near-interface N-Ga3 dangling bond for HfO2 on GaN(0001), 1.2 Å into the GaN from interface 2, the N face, (000-1), of GaN against HfO2, total charge +1, reaction: among the atoms of N-H + H on an anion, a step that breaks N-H and O-H and forms N-H and O-H by r2SCAN (remark: one path at one site in one model; a more direct path may be much lower; not checked against measurements) → ΔE of the transition state vs. lone neutral DB, free H2 and one hole at E_VBM(GaN) -1.93 eV